Task: estimate the rev-vdW-DF2//r2SCAN+rVV10 result for the etch step HBr(g) → Br (on 1 Zn) + H (on 1 O) (HBr splitting its H-Br bond, starting over Zn and O) on pristine (10-10) facet of hexagonal wurtzite ZnO (computational cell spanning 1.34 nm² in the surface plane) (remark: not checked against measurements).
Answer: relative energy of the product (separated reactants = 0) -2.06 eV and energy of the same dissociation (from the separated reactants to its lowest product found, which may be bonded otherwise than in the equation) -2.21 eV

Q: What does r2SCAN+rVV10 give for initially clean Al(110) after adsorption of 4.4 S atoms per nm² (simulation cell with a 0.90 nm² cross-section parallel to the surface) (remark: a rebuilt layer, which a real surface needn't reach)?
A: The mean net atomic charge (Bader) before modification, surface Al that gains 1 added S neighbors is 0.00 e, the mean atoms-in-molecules (AIM) Bader charge after the modification for surface Al having 1 added S in its coordination shell is 0.42 e, the avg. Al-Al back bond length, surface before modification, intact bonds, surface Al with 1 added S is 2.807 angstrom and the mean bond distance from surface Al carrying 1 added S to its back-bonded Al neighbours, intact bonds, after modification is 2.856 angstrom.